According to DFT-r2SCAN, CoPdGe$_2$ (100) (space group Pmn2$_1$) (10.2 Å film) has a density of electronic states g(E) within roughly 0.2 eV on either side of the Fermi level of 0.439 states/eV per atom.